- orthorhombic AlSn₃Cu₂ [Fmm2]: PBEsol bulk modulus 81 GPa